Q: What does GGA-PBE give for Ge3Si3N8 [Imm2] (-4.5% uniaxial strain along [100])?
A: The largest Ge–ligand distance in the first coordination shell is 2.038 angstrom and the avg. transverse strain εT is 0.808 %.

Task: estimate the GGA-PBEsol result for Li2CoGeO4 [P2/m] (-1% uniaxial strain along [010]).
Answer: largest Ge–ligand distance in the first coordination shell 1.952 angstrom and avg. transverse strain εT 0.243 %

Q: What does GGA-PBE give for SnGe [Cm] (-0.5% biaxial strain in the (001) plane)?
A: The largest Ge–ligand distance in the first coordination shell is 3.363 angstrom and the ε⊥ (normal to the (001) plane) is 0.523 %.

Task: estimate the rev-vdW-DF2 result for Ge2SSe [P2_1/m] (+3.6% biaxial strain in the (001) plane).
Answer: largest Ge–ligand distance in the first coordination shell 2.619 angstrom and ε⊥ (normal to the (001) plane) -1.861 %

Task: estimate the GGA-PBEsol result for orthorhombic MgGeN2 [Pna2_1] (+2% uniaxial strain along [010]).
Answer: largest Ge–ligand distance in the first coordination shell 1.878 angstrom and avg. transverse strain εT -0.666 %

Task: estimate the r²SCAN result for Pt2Ge3 [Pnma] (+2.4% uniaxial strain along [001]).
Answer: largest Ge–ligand distance in the first coordination shell 2.643 angstrom and avg. transverse strain εT -0.907 %

Q: What does r²SCAN give for WGeSi [C2/m] (-2.4% biaxial strain in the (010) plane)?
A: The largest Ge–ligand distance in the first coordination shell is 2.699 angstrom and the ε⊥ (normal to the (010) plane) is 1.341 %.

Task: estimate the GGA-PBEsol result for GeSi2N4 [Cc] (+1% biaxial strain in the (001) plane).
Answer: largest Ge–ligand distance in the first coordination shell 1.867 angstrom and ε⊥ (normal to the (001) plane) -0.626 %

Q: What does r²SCAN give for WMo2GeSi5 [Cm] (-3.6% uniaxial strain along [010])?
A: The largest Ge–ligand distance in the first coordination shell is 2.675 angstrom and the avg. transverse strain εT is 0.551 %.

Task: estimate the GGA-PBEsol result for Ti4Ni4GeSi3 [Pm] (at 12 GPa).
Answer: largest Ge–ligand distance in the first coordination shell 2.582 angstrom and volumetric strain -5.621 %

Task: estimate the r²SCAN result for SnGeSi2O8 [Immm] (-1% uniaxial strain along [100]).
Answer: largest Ge–ligand distance in the first coordination shell 2.006 angstrom and avg. transverse strain εT 0.318 %

Task: estimate the GGA-PBEsol result for GeSiN2O [Cc] (-1% uniaxial strain along [010]).
Answer: largest Ge–ligand distance in the first coordination shell 1.829 angstrom and avg. transverse strain εT 0.136 %

Task: estimate the GGA-PBE result for Sn2SiGeO8 [Immm].
Answer: largest Ge–ligand distance in the first coordination shell 1.987 angstrom

Q: What does GGA-PBE give for SnSiGe2 [Pmm2]?
A: The largest Ge–ligand distance in the first coordination shell is 2.646 angstrom.

Task: estimate the r²SCAN result for Si8C7Ge [Pm] (-2.4% uniaxial strain along [001]).
Answer: largest Ge–ligand distance in the first coordination shell 2.197 angstrom and avg. transverse strain εT 0.381 %

Q: What does GGA-PBE give for Ge2SiN4 [Imma]?
A: The largest Ge–ligand distance in the first coordination shell is 2.004 angstrom.